{"formula": "CoSi2", "sg": "Fm-3m", "case": "dissolved Pd, chemical potentials bounded by the elemental phases or spontaneous vacancy formation, competing compounds not considered", "xc": "r²SCAN", "remark": "not checked against measurements; this route is in doubt", "equilibrium interstitial diffusion activation energy Q in the Co-rich limit, measured from its lowest-energy site [eV]": 2.89, "equilibrium interstitial diffusion activation energy Q in the Si-rich limit, measured from its lowest-energy site [eV]": 3.53}